compound, symmetry, system, method, result
La6IrIn2, P-62m, 193Ir Mössbauer spectrum, r2SCAN, quadrupole splitting (Ir) 5.46 mm/s; field gradient Vzz (Ir) 35.4 ×10²¹ V/m²; field gradient's asymmetry (Ir) 0.03
Au2InGe, R-3m, 197Au Mössbauer spectrum, r2SCAN, quadrupole splitting (Au) 0.54 mm/s; field gradient Vzz (Au) 5.13 ×10²¹ V/m²; field gradient's asymmetry (Au) 0.00
Sm2Ti2O5S2, I4/mmm, "aluminum replacing titanium (Al_{Ti}), in the growth limit that most favours this defect", r²SCAN with HSE06 band edges, formation energy with Fermi level in mid gap 0.57 eV
ScP2O7, P21, -, r²SCAN shifted to the HSE06 gap, direct absorption at 589 nm 17 per μm